Calculated properties

When Ba4Cd4P4Br3Cl (R3m) is calculated with rev-vdW-DF2, the energy of formation is -1.18 eV per atom.
We ran MACE-MPA-0 (machine-learned potential) on a (010)-oriented monoclinic nickel tungstate surface (film thickness 16.9 Å) (remark: not the ground state) and found that its surface energy is 1.09 J/m².